Formula	Space group	System	Method	Remark	Result
AlCl3 adsorbed on bare 4H-SiC(11-20)	-	coverage 0.93 per nm², intact	ωB97M-V//r2SCAN+rVV10	the same calculation in r2SCAN+rVV10 missed its lab check; counts from the monomer, though the vapour can be largely dimers	adsorption energy (negative if bound) -3.72 eV
aqueous-phase [Ta(H₃SiO₄)₂(OH)₃(H₂O)]	-	distorted octahedral, singlet, ligand bound by 2 O, protonated at O ×6; ligand, in any protonation state: silicate	ωB97M-V/SMD//B3LYP-D4 with no outer waters	-	lowest Wiberg bond order from Ta to the ligand's O 0.76; highest Wiberg bond order from Ta to the ligand's O 0.82; smallest WBI between Ta and coordinated OH⁻ 0.77; largest Ta–O(hydroxo) Wiberg bond index 0.96; Ta–O(water) Wiberg bond order 0.26
low-density amorphous InGaZnO₄ (5.24 g/cm³)	-	O atom (bonded to 3 Ga; to 2 Ga without the defect; 3.89 Å from the defect) at an O vacancy holding one H (charge -1; as H on metal; the missing O was bonded to 1 In, 1 Ga and 1 Zn; nearest metals Ga at 1.8 Å, Zn at 2.1 Å, In at 2.3 Å, Zn at 2.9 Å and Zn at 3.2 Å)	LAK on r2SCAN geometries	such values missed their lab check; a learned potential made the glass; it may ionize in a larger cell; metals trap two of the electrons, and in HSE06 such forms are almost never as stable as charge +1	NQCC C_Q for ¹⁷O 2.84 MHz
barium-doped Hf₀.₅Zr₀.₅O₂ in the polar Pca2_1 phase, Ba on 3.12% of cation sites with compensating V_O on 1.56% of O sites	-	single-domain (001) epitaxial film at -2% in-plane biaxial strain, single Zr₁₆Hf₁₅BaO₆₃ SQS, 1 ∥ long axis, 3 ∥ polarization defined relative to the fluorite phase	GGA-PBEsol	not checked against measurements	C11 418 GPa; C22 355 GPa; C33 378 GPa; C23 133 GPa; C13 133 GPa; C12 181 GPa
a free-standing (111) film of 5 cation layers cut from non-polar orthorhombic (Pbcn) Hf0.5Zr0.5O2	-	indexed on a 4.9 × 5.7 × 5.2 Å cell, Hf and Zr in alternate planes, at +1.5% biaxial strain, bare	r2SCAN+rVV10	not checked against measurements	mean cation Bader charge Q_B in cation layer 1 from the higher-vacuum-level side 2.62 e; mean cation Bader charge Q_B in cation layer 2 from the higher-vacuum-level side 2.68 e; mean cation Bader charge Q_B in cation layer 3 from the higher-vacuum-level side 2.68 e; mean cation Bader charge Q_B in cation layer 4 from the higher-vacuum-level side 2.68 e; mean cation Bader charge Q_B in cation layer 5 from the higher-vacuum-level side 2.62 e
a-SiO₂ surface, OH coverage 4.1 nm⁻²	-	etch step (*O)3SiF + HF(g) → (*O)2SiF2 + *OH (HF breaking the Si-O back bond), initial first coordination shell of one Si: F at 1.59 Å and O at 1.60, 1.63, 1.63 Å, in-plane cell area 1.45 nm²	r2SCAN+rVV10	one patch of a glass that a learned potential made; one site of one small amorphous model; the reference surface relaxed to a lower form; the surface is metastable, as it has a lower form	zero-point correction to the activation barrier from the adsorbed state -0.09 eV; zero-point correction to the apparent activation barrier, measured from the separated reactants -0.01 eV; zero-point energy correction to the pre-reaction adsorption energy 0.08 eV; difference in zero-point vibrational energy between the product and the separated reactants 0.10 eV
gas-phase ligand exchange between HfCl₄ and Al(C₂H₅)₃ to form Hf(C₂H₅)Cl₃ and Al(C₂H₅)₂Cl	-	-	ωB97X-D3(BJ)	-	TS entropy at 298 K and 1 bar relative to separated reactants (singlet pathway, step 2 of 2) -184.1 J/(mol K); zero-point correction to the barrier measured from the separated reactants for step 2 of 2 on the singlet pathway 5.1 kJ/mol
pristine TiN(100)	-	reaction SiMe3(NHSiMe3) → hmds* + H* (by N-H scission, with the H going to the surface's N; SiMe3(NHSiMe3) = hexamethyldisilazane), 1.16 nm² surface unit cell	rev-vdW-DF2//r2SCAN+rVV10	not checked against measurements	reaction energy from the separated reactants to the adsorbed products -0.08 eV
near-interfacial V_O center in the Al₂O₃ (amorphous)/β-Ga₂O₃(2̄01) stack	-	0.8 Å into the β-Ga2O3 from interface 2, at a site bonded to 3 Ga	HISS	one site in one model; a metastable level in HSE06; the same calculation in HSE06 missed its lab check	ε(+1/0) − E_VBM(β-Ga₂O₃) 3.46 eV
clean Cu(111)	-	reaction AlMe2(OiPr) → AlMe(OiPr)* + Me* (AlMe2(OiPr) = isopropoxodimethylaluminium) at a full inhibitor layer of acetic acid (bound by AcOH → C2H3O2* + ½ H2; 6.7 per nm²), less one molecule per cell,, 1.48 nm² surface unit cell	r2SCAN+rVV10	not checked against measurements; an unconfirmed saddle; the inhibitors move aside, over an unknown barrier	ΔE_TS (vs. separated reactants) -0.51 eV; transition-state energy relative to the adsorbed state 0.85 eV; ΔE_TS = E_TS(with inhibitor) − E_TS(without inhibitor), best site on each surface 0.73 eV
nitrogen-doped 2H-MoS₂ (P63/mmc) at a doping concentration of 2.3×10²¹ cm⁻³ (6.25% of S sites)	-	bulk layered crystal, periodic array of neutral dopants, at the undoped r2SCAN+rVV10 lattice, site symmetry 3m	r2SCAN+rVV10	not checked against measurements	mean NN distance d_NN of N 1.997 Å; shift of N away from its nominal lattice site 0.55 Å; mean nearest-neighbour distance at the substitution site in the pristine host 2.405 Å
Σ7 (321)[-111] symmetric tilt grain boundary in rock-salt ZrN	-	-	RPBE	not checked against measurements	work of separation 2.03 J m⁻²
ScAl7N8	Cm	Mo on Sc's site, an ordered alloy	HSE	less sure for a partly filled d or f shell; the host's gap may be too narrow	(0/-1) CTL above the VBM 4.45 eV; (0/-1) CTL below the CBM 0.93 eV
pair of neutral Sc and Sb atoms in vacuum	-	lowest electronic state found, relative to the separated-atom limit	scalar-relativistic PBE0	not checked against measurements	V(r = 1.2 Å) 77.43 eV; V(r = 1.3 Å) 52.17 eV; V(r = 1.4 Å) 34.96 eV; V(r = 1.5 Å) 23.56 eV; V(r = 1.6 Å) 15.72 eV; V(r = 1.8 Å) 6.097 eV
an isolated pair of neutral Ar and Ba atoms	-	lowest electronic state found, spin-unrestricted	scalar-relativistic r2SCAN	-	⟨S²⟩(R = 0.25 Å) 2.06; ⟨S²⟩(R = 0.3 Å) 3.01; ⟨S²⟩(R = 0.35 Å) 2.00; ⟨S²⟩(R = 0.4 Å) 0.28; ⟨S²⟩(R = 0.45 Å) 0.00; ⟨S²⟩(R = 0.5 Å) 0.00
gas-phase ligand exchange between MoO₂Br₂ and Al(C₂H₅)₃ to form MoO₂(C₂H₅)Br and Al(C₂H₅)₂Br	-	-	transition-state theory with Eckart tunneling on PBE0-D3(BJ)//ωB97X-D3(BJ)	not checked against measurements; overstated, as the saddle lies below the reactants	log₁₀[k_∞(100 °C)/(cm³ molec⁻¹ s⁻¹)] -10.8; log₁₀[k_∞(200 °C)/(cm³ molec⁻¹ s⁻¹)] -12.0; log₁₀[k_∞(300 °C)/(cm³ molec⁻¹ s⁻¹)] -12.7; log₁₀[k_∞(400 °C)/(cm³ molec⁻¹ s⁻¹)] -13.2